Compound  Space group  Theory  Remark  Result
VWS3Se  P3m1, no. 156  DFT (LDA)  -  electronic density of states near the Fermi level (within about 0.2 eV) 0.430 states/eV per atom; spin polarisation near the Fermi level -31.59 %; largest local spin magnetic moment μ_spin 0.608 μB
Ga2ScAlO6  R-3  MACE-MPA-0 (machine-learned potential)  without LO-TO splitting  highest phonon wavenumber at q = 0 (without LO–TO splitting) 654 1/cm